Formula  Space group  Case  Theory  Remark  Rate of change with pressure of ET − EV for the (0/-1) level [meV/GPa]  Pressure derivative of the (0/-1) level depth below the conduction-band minimum [meV/GPa]
quartz (silica)  P3221  P–vacancy complex (P(Si)–v(O)), energetically preferred configuration in each charge state  hybrid DFT (HSE06)  depends on the cell's size; not checked against measurements  -31  136